Simulation summary

In3GaSb4 (#215)
functional: r2SCAN+rVV10
density: 5.97 g/cm³
energy above competing phases: 215 meV/atom
cohesive energy: 2.76 eV/atom
states at Fermi level: 0.33 per eV per atom